Simulation summary

## TaW2B4 (#71)
r2SCAN results
distance from boron to the furthest atom in its first coordination sphere: 1.824 Å

## MoRu3Si2 (#123)
HSE06 results
theoretical band gap Eg: 0.00 eV

## BaNbAs2 (#194)
SevenNet-l3i5 (machine-learned potential) results
C44: 43.98 GPa
Poisson's ratio (Voigt–Reuss–Hill average): 0.327
polycrystalline longitudinal sound velocity: 3.944 km s⁻¹
isotropic aggregate VS: 1.998 km s⁻¹
θD^el: 226.0 K

## Ni4CuAl3 (#123)
MS-B86bl results
electronic DOS in a window of about ±0.2 eV centered on the Fermi energy: 0.515 states/eV per atom

## Ag2SbF8 (#12)
LDA results
remark: doubtful: it includes the strain energy of another functional's geometry
ΔEf: -1.85 eV per atom

## Ru4CoAu4 (#139), under biaxial strain of -1.2% in the (100) plane
PET-OMat-S (machine-learned potential) results
volume: 15.3 A^3/atom

## BaPbHfNbO6 (#131)
MACE-MPA-0 (machine-learned potential) results
maximum zone-centre vibrational frequency of the computational cell: 678.2 cm⁻¹
relative energy E_rel (reference: F-43m ordering): -0.434 meV per atom

## BaP3 (P21/c)
PBEsol results
ΔEf: -0.71 eV per atom

## Pd5PbAs (#123), -2.4% equibiaxial strain in (001), other strain components zero
r2SCAN results
R(589 nm): 64.16 %
refractive index at 589 nm: 3.131
589 nm extinction coefficient: 4.228
refractive index at 193 nm: 1.609
193 nm extinction coefficient: 1.710

## Ba2MnPtN (#123), P = 4 GPa
r2SCAN+rVV10 results
volume: 22.6 A^3/atom

## MgSn2Se3 (C2/c)
vdW-DF-cx results
remark: doubtful: it includes the strain energy of another functional's geometry
ΔEf: -0.77 eV per atom

## Mg4MnCd3S4Te4 (#8), +4.5% strain along the [010] axis, no transverse cell relaxation
MACE-MPA-0+D3(BJ) (machine-learned potential) results
strain energy Es: 11.28 meV per atom
applied uniaxial stress (σ > 0 for tension): 2.765 GPa

## La2GeBr2 (#166), with the lattice vectors of La2SnBr2
r2SCAN+rVV10 results
average electron effective mass: 0.54 m0

## C4H5N2O3P (#14)
LDA results
average electron effective mass: 2.92 m0

## CdHg2Se3 (#22)
r2SCAN results
density: 8.686 g/cm3
mean nearest-neighbor separation: 2.804 Å
average of the 6 shortest interatomic distances from the Se site: 2.944 Å

## Ag2Zn2AlGaTe6 (P1)
DD-RSH-CAM+SOC results
theoretical min. direct gap: 1.239 eV